Computed values

According to LAK on r2SCAN geometries, an O atom (bonded to 1 In and 3 Zn; 2.84 Å from the defect) at an O vacancy holding two H (charge 0; as two H on metals; the missing O was bonded to 1 In and 3 Zn; nearest metals Zn at 1.9 Å, Zn at 2.1 Å, Zn at 2.2 Å, In at 2.3 Å and Zn at 3.0 Å) in amorphous In-Zn-O with In:Zn = 1:3 (remark: such values missed their lab check; a learned potential made the glass) has an oxygen-17 quadrupolar coupling C_Q of -2.19 MHz.
According to r2SCAN+rVV10, trichloro(propyl)silane adsorbed on methylated amorphous SiO2 with 2.8 × 10¹⁴ Si-CH3/cm² and 1.4 × 10¹⁴ OH/cm² (SiOCH model) (1.45 nm² cell) (remark: one patch of a glass that a learned potential made; the slab may have a lower form) has a change in surface dipole moment per simulation cell upon adsorption (positive when its positive end faces outward) of -0.22 e Å, a vibrational zero-point term in the adsorption energy of 0.01 eV and a harmonic adsorption entropy at 250 °C and 1 bar of -179 J/(mol K).
According to HSE06 on r2SCAN geometries, an O atom (bonded to 3 In and 1 Ga; 2.95 Å from the defect) at an O vacancy holding one H (charge +1; as H on metal; the missing O was bonded to 3 In; nearest metals In at 2.0 Å, In at 2.0 Å, In at 2.2 Å, Ga at 3.5 Å and Zn at 3.7 Å) in amorphous indium gallium zinc oxide with an atomic ratio of In:Ga:Zn = 3:1:2 (remark: such values missed their lab check; a learned potential made the glass; the sign means little, as η is near 1) has an oxygen-17 quadrupolar coupling C_Q of -1.74 MHz.
At the LAK + Landauer transport level, an interstitial nitrogen impurity at the (110) twin plane of NiSi (MnP prototype) (1.47 solute atoms per nm²) (remark: the same calculation in r2SCAN missed its lab check on pure metals' clean boundaries) shows a change in specific resistance relative to the clean grain boundary of 0.25 fΩ m², a Sharvin-corrected specific resistance of 1.43 fΩ m², a mean electron reflectivity of 46.2 % and a Landauer conductance divided by cross-sectional area of 0.3226 ×10¹⁵ S/m².